At the r2SCAN+rVV10 level, a bilayer of MoSSe (Se-Mo-S from the bottom) on MoSSe (S-Mo-Se from the bottom) with its upper layer shifted 1/6 of the cell's long diagonal from AbA AbA stacking (under a vertical pressure of 4 GPa, sites lettered from the bottom, anions in capitals, AbA BcB is at 1/3) (remark: not checked against measurements) shows an enthalpy relative to AbA BcB stacking of 110.11 meV per unit cell, a vdW gap d_vdW (atomic plane to atomic plane) of 3.249 Å and an electrostatic potential step Δφ across the slab (vacuum above minus below) of -14.8 mV.

At the r2SCAN+rVV10 level, a WSSe/WSSe bilayer whose lower layer has its S side up and upper layer its S side down (Se-W-S then S-W-Se from the bottom), stacked midway between AbA BcB and AbA CaC (2 GPa out-of-plane compression, bottom-to-top site notation, anions capitalized) (remark: not checked against measurements) shows an enthalpy relative to AbA BcB stacking of 26.49 meV per unit cell and a vdW gap d_vdW (atomic plane to atomic plane) of 2.987 Å.